crystal & space group & system & measured & theory & remark & result \\
\hline
LaIr2Si2N & I4/mmm & - & - & r²SCAN & - & quadrupole coupling size (Ir) 83.2 MHz; highest NQR line (Ir) 41.6 MHz \\
Ir2Ba3NaO9 & P6_3/mmc & - & - & r2SCAN shifted to the HSE06 gap & - & refractive index at 589 nm 2.21 \\
NiCa6As2 & P-62m & - & - & r2SCAN+rVV10 & - & volume 26.2 Å³/atom \\
Bi2Au2Mg5 & Cmce & 197Au Mössbauer parameters & - & r²SCAN & - & quadrupole splitting (Au) -1.85 mm/s; field gradient Vzz (Au) -17.4 ×10²¹ V/m²; field gradient's asymmetry (Au) 0.01 \\
interface between Ta and Ga2AsSb(001) & - & - & - & r²SCAN & - & interface energy 0.28 J/m² \\
PrCd(100) [Pm-3m] on top of PbI2(0001) [P6_3mc] [4H polytype] & - & - & - & r2SCAN+rVV10 with HSE06 band edges & this method failed a lab check: a barrier's change between two metals on one substrate; 4f levels left out & electron barrier -0.04 eV \\
RhCa2K3O6 & C2/m & - & - & r2SCAN shifted to the HSE06 gap & - & direct absorption at 589 nm 0.011 per μm \\
CoFe3 & P2/m & - & - & r2SCAN+SOC & - & orbital moments (spins along [0.93 0 1], Co) 0.076 μB \\
ScKH2As2O8 & C2/c & at 300 K & - & r²SCAN & - & median free path (heat carriers) 2.0 nm; median lifetime (heat carriers) 1.3 ps \\
C8H10FeO4 & P-1 & - & - & r2SCAN+rVV10 shifted to the HSE06 gap & - & refractive index at long wavelengths 1.68; electronic permittivity 2.83; refractive index at 589 nm 1.73; birefringence at long wavelengths 0.244; birefringence at 589 nm 0.353; Abbe number 9.8 \\
NiCoZrSc & F-43m & - & - & r2SCAN+SOC & - & orbital moments (spins along a, Ni) 0.034 μB \\
Lu6Ge4O17 & P2/c & Sb-on-Ge substitution (Sb_Ge), site 4g at 0.28 0.08 0.23, in the growth that favours it most & - & r2SCAN with HSE06 band edges & - & formation energy with Fermi level at valence band top (charge +1) -1.44 eV; formation energy with Fermi level at valence band top (charge 0) 2.12 eV; formation energy with Fermi level at valence band top (charge -1) 5.46 eV \\
ZnPt2TiCa & I-4m2 & - & - & r²SCAN & - & field gradient Vzz (Pt) -30.1 ×10²¹ V/m²; field gradient's asymmetry (Pt) 0.72 \\
Ir2MnMg & P4/mmm & - & - & r2SCAN+SOC & - & magnetic anisotropy constant 2.40 MJ/m³; magnetic anisotropy energy 0.84 meV per magnetic atom \\
AgIrCa2 & P4/mmm & 193Ir Mössbauer parameters & - & r²SCAN & - & quadrupole splitting (Ir) 2.08 mm/s; field gradient Vzz (Ir) 13.5 ×10²¹ V/m²; field gradient's asymmetry (Ir) 0.00 \\
bixbyite dysprosium oxide & - & carbon substituting for dysprosium, on the 24d position, fractional coordinates 0.28, 0, 0.25 & - & r2SCAN with HSE06 band edges & further charges may be stable & zero phonon line (hole capture at charge -3) 5.01 eV; relaxation energy (hole capture at charge -3) 1.38 eV; mean phonon energy (hole capture at charge -3) 56 meV; lower bound on the Huang Rhys factor (hole capture at charge -3) 24.7; classical barrier to nonradiative capture (hole capture at charge -3) 2.39 eV; emission peak if radiative (hole capture at charge -3) 3.63 eV \\
MnCo3Zn & Cmcm & - & - & r2SCAN+SOC & - & magnetic anisotropy constant 0.24 MJ/m³; magnetic anisotropy energy 0.022 meV per magnetic atom; magnetic anisotropy field 0.37 T; magnetic hardness parameter 0.34; bound on the energy product 366 kJ/m³ \\
BaCoN3 & Cmcm & - & - & r²SCAN & - & fastest magnon speed 8.7 km/s; slowest magnon speed 2.6 km/s \\
Y3SbS6 & Cmc2_1 & - & - & r2SCAN shifted to the HSE06 gap & - & direct absorption at 589 nm 8.1 per μm \\
Pt2FeHf & P4/mmm & - & - & r2SCAN+SOC & - & magnetic anisotropy constant 1.03 MJ/m³; magnetic anisotropy energy 0.40 meV per magnetic atom; magnetic anisotropy field 6.5 T; magnetic hardness parameter 2.88; bound on the energy product 31 kJ/m³ \\
orthorhombic perovskite CaKF3 & - & K self-interstitial (K_i), in the growth that favours it most & - & r2SCAN with HSE06 band edges & further charges may be stable & formation energy with Fermi level in mid gap -1.02 eV \\
AlxCo1−xP (x = 0.733) & F-43m & configurationally random alloy & - & r²SCAN & - & formation energy -0.46 eV/atom \\
Ga2NiS4 & C2 & - & - & r²SCAN & - & electron density of states mass 3.2 m_e; effective density of conduction states at 300 K 1.5e+20 per cm³; distance to the next conduction band of its spin 0.11 eV; hole mass 0.73 m_e; hole density of states mass 1.1 m_e; effective density of valence states at 300 K 2.7e+19 per cm³ \\
cubic SrF2 & Fm-3m & - & shear modulus = 35 GPa (cubic, polycrystal, 293 K) & LAK & - & isotropic shear modulus 35.6 GPa \\